Q: What does rev-vdW-DF2 give for the reaction Ir(cod)(Cp)* → Ir(Cp)* + cod* on Ir(211) (cod: 1,5-cyclooctadiene) (remark: this method missed its lab check; an adsorbate's ring lies on the surface, and has nearly left its metal; the barrier may be far too high, as the path may not begin at the reactant's lowest pose; only an estimate, as no saddle converged)?
A: The activation barrier relative to the adsorbed reactant is 4.82 eV.

Q: What does r²SCAN+rVV10//rev-vdW-DF2 give for the reaction SiFI3* → SiFI2* + I* on Co/Si-terminated CoSi2(110) (remark: the same calculation in rev-vdW-DF2 missed its lab check)?
A: The activation barrier relative to the adsorbed reactant is 0.32 eV and the transition-state energy referenced to the vapour-phase reactant is -0.83 eV.